DFT results

With LDA, we obtain for a nanosheet of aluminum iodide AlI<sub>3</sub> an E<sub>vac</sub> − E<sub>VBM</sub> of 6.17 eV.

With PBEsol, we obtain for an isolated sheet of CdCl4Mg an E<sub>vac</sub> − E<sub>VBM</sub> of 7.87 eV.